crystal, symmetry, case, method, remark, core-level O 1s binding-energy shift (relative to the mean over O's sites in the perfect crystal) [eV], initial-state part of the O 1s shift (relative to the mean over O's sites in the perfect crystal) [eV], final-state (screening) part of the O 1s shift (relative to the mean over O's sites in the perfect crystal) [eV]
IGZO (InGaZnO4), P2/m, "O-Sn pair (O_i–Sn_In), Ga and Zn ordered in rows, charge +1, on the In site with 6 O at 2.15 to 2.21 Å and the O site with 1 Ga at 1.94 Å and 3 In at 2.21 to 2.23 Å, atom: O with 1 O at 1.45 Å, 1 Ga at 1.91 Å and 1 In at 2.18 Å, part of the defect", r²SCAN ΔSCF, such values missed their lab check, 2.25, 1.86, 0.39